Computed values

Formula; Space group; Case; Theory; Remark; Result
TaW6Al; P4/mmm; Zn_Al defect, 1 of 4 replaced; DFT (r2SCAN); -; DOS within ~0.4 eV of EF 0.651 states/eV per atom
Hf4Ni2AsP; P-1; -; hybrid DFT (HSE06); -; "DOS within ~0.4 eV of EF 0.421 states/eV per atom; mixing energy relative to Hf2NiP and Hf2NiAs in the P21/m structure 2.847 meV per atom"
Mo4Cr; I4/m; -; TM; -; DOS within ~0.4 eV of EF 0.709 states/eV per atom
Si8CGe7; Pm; Al_Si defect (site 3 of 8), 1 of 16 replaced; hybrid DFT (HSE06); -; DOS within ~0.4 eV of EF 0.110 states/eV per atom
FeIrMnGa; F-43m; -; DFT (LDA); -; "DOS within ~0.4 eV of EF 1.160 states/eV per atom; spin polarisation in the vicinity of the Fermi level 14.09 %; maximum site-projected spin moment 2.355 Bohr magnetons"
Zr6FeSi2; P31m; neutral Fe_Si defect, 27-atom supercell; hybrid DFT (HSE06); -; DOS within ~0.4 eV of EF 0.767 states/eV per atom
D0c Pt3Al; -; Pd_Al defect, 1 of 8 replaced; TM; -; DOS within ~0.4 eV of EF 0.749 states/eV per atom
MgLa2Pt3Zn4; P-4m2; neutral La-on-Zn antisite (site 2 of 3), 30-atom cell; SOGGA; -; DOS within ~0.4 eV of EF 0.556 states/eV per atom
Sc4AsTe3; Cmmm; -; DFT (r2SCAN); -; DOS within ~0.4 eV of EF 0.579 states/eV per atom
Ta2NbB4; P1; -; DFT-PBEsol; -; "DOS within ~0.4 eV of EF 0.279 states/eV per atom; mixing energy relative to Ta3B4 and Nb3B4 in the Immm structure -5.430 meV per atom"
Ti3NbAl2N2; P3m1; Bi_Ti defect (site 1 of 3), 1 of 12 replaced; DFT-PBEsol; -; DOS within ~0.4 eV of EF 0.436 states/eV per atom
V6Cr5Al; C2/m; Ti_V defect (next to 1 Al, 7 Cr and 6 V), 1 of 12 replaced; r2SCAN+rVV10; -; DOS within ~0.4 eV of EF 0.935 states/eV per atom
Zr2Ta2WC5; C2/m; -; r2SCAN-L; -; DOS within ~0.4 eV of EF 0.333 states/eV per atom
Zr8NO3; C2/m; neutral v_O defect (site 1 of 2), 36-atom supercell; hybrid DFT (HSE06); -; DOS within ~0.4 eV of EF 0.335 states/eV per atom
BaRu2O6; P-31m; Cl_O defect, x_Cl = 5.56%; DFT (r2SCAN); doubtful: the average over energy may be far from the value at the Fermi level itself, and can even change the other way; DOS within ~0.4 eV of EF 0.569 states/eV per atom
YZnSn; P6_3/mmc; -; DFT (LDA); -; DOS within ~0.4 eV of EF 0.207 states/eV per atom
EuRu2P2; I4/mmm; -; BEEF-vdW; -; "DOS within ~0.4 eV of EF 1.051 states/eV per atom; spin polarisation in the vicinity of the Fermi level 68.58 %; maximum site-projected spin moment 6.516 Bohr magnetons"
Ag4CuAl3; P2/m; -; DFT-PBEsol; -; DOS within ~0.4 eV of EF 0.261 states/eV per atom
TiSbSe4; -; neutral v_Se defect (next to 2 Sb and 1 Ti) in a sheet, 36-atom supercell; hybrid DFT (HSE06); -; DOS within ~0.4 eV of EF 0.197 states/eV per atom
SrMgRh4; F-43m; -; hybrid DFT (HSE06); -; DOS within ~0.4 eV of EF 0.624 states/eV per atom
Ta2W3Mo4; P-3m1; Fe substituting for Mo (next to 1 Mo, 3 Ta and 4 W), 1 in 16; DFT-PBEsol; -; "DOS within ~0.4 eV of EF 0.488 states/eV per atom; spin polarisation in the vicinity of the Fermi level 9.09 %; maximum site-projected spin moment 1.565 Bohr magnetons"
Sc2AuAl3; R-3m; In substituting for Au, 1 in 8; DFT (LDA); -; DOS within ~0.4 eV of EF 0.726 states/eV per atom
Ta7Mo; C2/m; Nb_Ta defect (next to 8 Ta), 1 of 28 replaced; DFT (r2SCAN); -; DOS within ~0.4 eV of EF 1.168 states/eV per atom
Y3ZnGa3Ge2; P31m; neutral O_i defect, 27-atom supercell; DFT (r2SCAN); -; DOS within ~0.4 eV of EF 0.334 states/eV per atom
Sr2In7Ge; P-4m2; -; SG4; -; DOS within ~0.4 eV of EF 0.355 states/eV per atom
TaW3S3Se5; Cm; -; rVV10; -; DOS within ~0.4 eV of EF 0.330 states/eV per atom
CaNb11Au4; Cc; far pair; hybrid DFT (HSE06); -; DOS within ~0.4 eV of EF 0.785 states/eV per atom
CaCuF5; C2/c; Y_Ca defect, 1 of 4 replaced; DFT-PBEsol; "not the ground state; doubtful: the moment doesn't fit the electron count, so bands are partly filled on this k-mesh"; "DOS within ~0.4 eV of EF 0.236 states/eV per atom; spin polarisation in the vicinity of the Fermi level 17.69 %; net μ_spin per cell 6.449 Bohr magnetons; maximum site-projected spin moment 1.027 Bohr magnetons"
NbMoCN; P-6m2; Mn_Mo defect, 1 of 8 replaced; DFT-PBEsol; -; DOS within ~0.4 eV of EF 0.364 states/eV per atom
Sr3PtIn3Sn2; P31m; -; DFT-PBEsol; -; DOS within ~0.4 eV of EF 0.410 states/eV per atom
Mg3Y3RhCuZn; P3; La_Y defect, 1 of 9 replaced; DFT (LDA); -; DOS within ~0.4 eV of EF 0.787 states/eV per atom
LaSc3Al8; P3m1; Nb_Sc defect (next to 12 Al, 1 La and 3 Sc), 1 of 9 replaced; DFT-PBEsol; -; DOS within ~0.4 eV of EF 0.556 states/eV per atom